Simulation summary

Task: estimate the DFT-HSE06 result for Ca2RbCl5 (Immm).
Answer: computed largest eigenvalue gap in the neighborhood of the Fermi level 6.150 eV and computed HOMO-LUMO gap 6.150 eV